1. Ag2Zn2Sn in P4/mbm, (100) surface plane, 11.8 Å thick film: DFT-PBEsol average nearest-neighbour interatomic distance 2.687 Å, extent of the slab's atomic coordinates along the surface normal 9.372 Å, smallest interatomic separation 2.454 Å
2. HfTi5Ga6 in Immm, (001) surface plane, 6.0 Å thick film: DFT (r2SCAN) average nearest-neighbour interatomic distance 2.804 Å, extent of the slab's atomic coordinates along the surface normal 4.111 Å, smallest interatomic separation 2.786 Å
3. Sr5N2S2 in C2/m, (010) surface, 7.3 Å film: DFT-PBEsol average nearest-neighbour interatomic distance 2.599 Å, extent of the slab's atomic coordinates along the surface normal 4.847 Å, smallest interatomic separation 2.439 Å
4. LaYAgCu in F-43m, (110) surface plane, 10.2 Å thick film: DFT (r2SCAN) average nearest-neighbour interatomic distance 2.914 Å, extent of the slab's atomic coordinates along the surface normal 8.322 Å, smallest interatomic separation 2.879 Å
5. Hf2Ni2Sn in P4_2/mnm, (100) surface plane, 3.5 Å thick film: DFT (r2SCAN) average nearest-neighbour interatomic distance 2.547 Å, extent of the slab's atomic coordinates along the surface normal 1.844 Å, smallest interatomic separation 2.496 Å
6. ZrMn2P2 in I4/mmm, (100) surface, 3.8 Å film: DFT-PBEsol average nearest-neighbour interatomic distance 2.307 Å, extent of the slab's atomic coordinates along the surface normal 2.759 Å, smallest interatomic separation 2.277 Å
7. MnCo4 in I4/m, (100) surface plane, 8.2 Å thick film: DFT (r2SCAN) average nearest-neighbour interatomic distance 2.389 Å, extent of the slab's atomic coordinates along the surface normal 7.523 Å, smallest interatomic separation 2.331 Å
8. LaCuIn2 in Cmcm, (110) surface, 8.3 Å film: DFT (r2SCAN) average nearest-neighbour interatomic distance 2.780 Å, extent of the slab's atomic coordinates along the surface normal 6.832 Å, smallest interatomic separation 2.642 Å
9. AuGeTe4, (100) film, about 10 Å thick (on the ordered crystal's own axes), with Se for the outermost Te: DFT-PBEsol average nearest-neighbour interatomic distance 2.659 Å, thickness t measured between outermost atomic centres 7.700 Å, distance from a substituted site to the nearest host atom in the film 2.507 Å
10. IrCo2Al4 in R-3m, (0001) surface plane, 19.4 Å thick film: DFT (r2SCAN) average nearest-neighbour interatomic distance 2.434 Å, extent of the slab's atomic coordinates along the surface normal 17.91 Å, smallest interatomic separation 2.377 Å
11. Ru2Ir2CuAl3 in R-3m, (10-10) surface plane, 3.6 Å thick film: DFT-PBEsol average nearest-neighbour interatomic distance 2.410 Å, extent of the slab's atomic coordinates along the surface normal 4.124 Å, smallest interatomic separation 2.337 Å
12. CdI2 in P-3m1, sheet, 1 layer: HSE06+D3 average nearest-neighbour interatomic distance 3.005 Å, thickness t measured between outermost atomic centres 3.429 Å, lattice constant a 4.274 Å
13. ZrSnSe4 in Pmn2_1, freestanding sheet, 2 layers thick: r²SCAN+D3(BJ) average nearest-neighbour interatomic distance 2.688 Å, thickness t measured between outermost atomic centres 9.431 Å, average spacing between adjacent layers 6.272 Å
14. Rh3Cu in P-6m2, (11-20) surface plane, 5.3 Å thick film: DFT (r2SCAN) average nearest-neighbour interatomic distance 2.528 Å, extent of the slab's atomic coordinates along the surface normal 3.829 Å, smallest interatomic separation 2.444 Å
15. PbAl2TiO6 in C2/c, (001) surface plane, 8.3 Å thick film: hybrid DFT (HSE06) average nearest-neighbour interatomic distance 1.847 Å, extent of the slab's atomic coordinates along the surface normal 7.010 Å, smallest interatomic separation 1.728 Å
16. Ti2Ge in P6_3/mmc, (10-10) surface plane, 11.6 Å thick film: DFT (r2SCAN) average nearest-neighbour interatomic distance 2.601 Å, extent of the slab's atomic coordinates along the surface normal 10.49 Å, smallest interatomic separation 2.549 Å